First-principles data

| crystal | case | theory | remark | result |
|---|---|---|---|---|
| O atom adsorbed on Ir(211) at a F precoverage of 12.8 nm⁻² | 1.09 nm² of surface per periodic cell | optB88-vdW//rev-vdW-DF2 | the same calculation in rev-vdW-DF2 missed its lab check on clean surfaces; the layer rearranges into a higher form than its reference, and a lower one may exist | ΔE<sub>f</sub> [H<sub>2</sub>O(g)/H<sub>2</sub>(g) reference] 1.04 eV; ΔE<sub>ads</sub> relative to the clean surface (positive = weaker adsorption) 1.30 eV |
| SiI2N(C(CH3)(NCH(CH3)2))(CH(CH3)2) adsorbed on Ni/Si-terminated NiSi(010) (axes b < a < c) | - | r²SCAN+rVV10//rev-vdW-DF2 | the same calculation in rev-vdW-DF2 missed its lab check; some starts fell apart, so it may be short-lived | formation energy with respect to gaseous CH<sub>4</sub>, NH<sub>3</sub>, SiH<sub>4</sub>, HI and H<sub>2</sub> 2.96 eV |
| atomic H on CO-precovered Rh(211) (9.4 CO/nm²) | 1.07 nm² of surface per periodic cell | rev-vdW-DF2 | this method missed its lab check on clean surfaces | formation energy relative to H<sub>2</sub>(g) -0.32 eV; ΔE<sub>ads</sub> relative to the clean surface (positive = weaker adsorption) 0.24 eV |
| Al(Me-amd)I adsorbed on Al-terminated Ni2Al3(10-11) | Me-amd: N,N'-dimethylacetamidinate | optB88-vdW//rev-vdW-DF2 | the same calculation in rev-vdW-DF2 missed its lab check | formation energy with Al(s), CH<sub>4</sub>(g), NH<sub>3</sub>(g), HI(g) and H<sub>2</sub>(g) as reference species -0.44 eV |
| COOH* on Ru(0001) bearing 1.3 pre-adsorbed 1,3-cyclohexadiene (chd) molecules per nm² | 1.59 nm² cell, chd: 1,3-cyclohexadiene | rev-vdW-DF2 | this method missed its lab check on clean surfaces; the search may have missed a lower arrangement of the layer | formation energy referenced to gas-phase H<sub>2</sub>O, CH<sub>4</sub> and H<sub>2</sub> 0.98 eV |
| SiH3SiH2SiH2 adsorbed on Ni-terminated δ-Ni2Si(100) (axes b < a < c) precovered with 2.9 PF3 per nm² | 1.05 nm² cell | optB88-vdW//rev-vdW-DF2 | the same calculation in rev-vdW-DF2 missed its lab check on clean surfaces; the layer rearranges into a higher form than its reference, and a lower one may exist; an adsorbate has partly split | ΔE<sub>f</sub> [SiH<sub>4</sub>(g)/H<sub>2</sub>(g) reference] -2.59 eV; ΔE<sub>ads</sub> relative to the clean surface (positive = weaker adsorption) 0.70 eV |
| Zr(CH3O)(MeCp)(CH3) adsorbed on Si-terminated ZrSi2(021) (axes c < a < b) | - | r²SCAN+rVV10//rev-vdW-DF2 | the same calculation in rev-vdW-DF2 missed its lab check | E<sub>form</sub> using solid Zr and CH<sub>4</sub>, H<sub>2</sub>O and H<sub>2</sub> gases as references 4.28 eV |
| N on O's site near the interface of amorphous Al2O3 on amorphous InGaZn4O7 | 1.0 Å into the amorphous InGaZn4O7 from interface 1, at a site bonded to 1 Al + 2 Ga + 1 Zn, Fermi level at the VBM of amorphous InGaZn4O7, against N2 molecules and O2 molecules | r²SCAN | one site in one model; a nearby site is lower; a lower state of another sort isn't counted; includes a wider rearrangement of the stack; not converged with the cell's size; an unsure charge correction; not checked against measurements | formation energy, charge state +5 3.36 eV |
| one F atom replacing one O atom in amorphous In-Ga oxide (In:Ga atomic ratio 1:5) | site-averaged, E<sub>F</sub> at the CBM, relative to ½F<sub>2</sub> and ½O<sub>2</sub> | DD-PBE0 | a learned potential made the glass; not checked against measurements | formation energy of the defect in the +1 charge state 0.26 eV |
| SiH<sub>3</sub> adsorbed on the Mo(110) surface with 1.7 preadsorbed acetylacetonate ligands per nm² | 1.75 nm² cell, acac: acetylacetonate | r²SCAN+rVV10//rev-vdW-DF2 | the same calculation in rev-vdW-DF2 missed its lab check on clean surfaces; an adsorbed state may be short-lived; the search may have missed a lower arrangement of the layer | ΔE<sub>f</sub> [SiH<sub>4</sub>(g)/H<sub>2</sub>(g) reference] -2.37 eV |
| interstitial H near the interface of amorphous HfO2 on amorphous Al2O3 | 1.0 Å into the amorphous Al2O3 from interface 1, bonded to 1 O at charge +1, bonded to 1 Al + 1 Hf at charge -1, Fermi level at the VBM of amorphous HfO2, against H2 molecules | r²SCAN | one site in one model; the H stays a proton, with its electrons on the stack's own atoms; not checked against measurements | formation energy, charge state 0 1.93 eV |
| H_i near the Si<sub>3</sub>N<sub>4</sub>/GaN interface, both polar faces of GaN | 3.7 Å into the GaN from interface 1, the Ga face, (0001), of GaN against Si3N4, bonded to 1 N at charge +1, bonded to 2 Ga at charge -1, Fermi level at the VBM of GaN, against H2 molecules | r²SCAN | one site in one model; the H stays a proton, with its electrons on the stack's own atoms; not checked against measurements | formation energy, charge state 0 2.42 eV |
| self-trapped holes (a peroxide at charge +2) in amorphous InGaZnO4 (cooled at 270 K/ps) | localized on atoms a few Å from an O site at the valence-band maximum, starting O–Zn distances 1.94, 1.99 and 2.00 Å and O–In distance 2.22 Å, Fermi level set to the CBM, relative to the unperturbed film | r²SCAN | a learned potential made the glass; not checked against measurements, and a related check on crystals missed; a single hole may be bound too weakly; one site in one model; includes a lasting rearrangement of the glass | formation energy of the defect in the +1 charge state 1.31 eV |
| interstitial H near the interface of nitrided SiO2 on the polar faces of 4H-SiC | 0.2 Å into the amorphous SiO2 from interface 2, the C face, (000-1), of 4H-SiC against nitrided SiO2, bonded to 1 N at charge +1, bonded to 1 C at charge -1, Fermi level at the VBM of 4H-SiC, against H2 molecules | HISS | one site in one model; includes a wider rearrangement of the stack; its rebonding leaves an atom further out short of a bond; not checked against measurements | formation energy, charge state 0 -0.03 eV; formation energy, charge state -1 1.89 eV |
| CHC adsorbate on the CoAl(110) slab with mixed Al–Co termination and a pre-existing O adlayer of 6.6 atoms/nm² | 0.91 nm² of surface per periodic cell | rev-vdW-DF2 | this method missed its lab check on clean surfaces | ΔE<sub>f</sub> [CH<sub>4</sub>(g)/H<sub>2</sub>(g) reference] 2.34 eV; ΔE<sub>ads</sub> relative to the clean surface (positive = weaker adsorption) -0.09 eV |
| CH<sub>3</sub>CH<sub>2</sub>CH<sub>2</sub> on Al/Cu-terminated η2-CuAl(001) (axis setting b < c < a) | - | r²SCAN+rVV10//rev-vdW-DF2 | the same calculation in rev-vdW-DF2 missed its lab check | ΔE<sub>f</sub> [CH<sub>4</sub>(g)/H<sub>2</sub>(g) reference] 1.41 eV |
| Al(CH<sub>3</sub>)<sub>2</sub> adsorbed on the (111) face of Al<sub>3</sub>Sc terminated by both aluminum and scandium and already bearing 10.3 scandium adatoms per square nanometer | 1.16 nm² of surface per periodic cell | RPBE//rev-vdW-DF2 | the same calculation in rev-vdW-DF2 missed its lab check on clean surfaces | formation energy w.r.t. Al(s) + CH<sub>4</sub>(g) + H<sub>2</sub>(g) 0.22 eV; ΔE<sub>ads</sub> relative to the clean surface (positive = weaker adsorption) -0.70 eV |
| Pt(111) with adsorbed CH<sub>3</sub>C(CH)(CH<sub>2</sub>)NH<sub>2</sub> | - | optB88-vdW//rev-vdW-DF2 | the same calculation in rev-vdW-DF2 missed its lab check | formation energy referenced to gas-phase CH<sub>4</sub>, NH<sub>3</sub> and H<sub>2</sub> 2.75 eV |
| interstitial O near the interface of amorphous Al2O3 on amorphous InGaZnO4 | 0.5 Å into the amorphous InGaZnO4 from interface 2, bonded to 1 O + 1 Zn at charge +2, bonded to 1 Al + 2 In + 1 Zn at charge -2, Fermi level at the VBM of amorphous InGaZnO4, against O2 molecules | r²SCAN | one site in one model; not checked against measurements | formation energy, charge state +1 0.18 eV; formation energy, charge state 0 0.86 eV |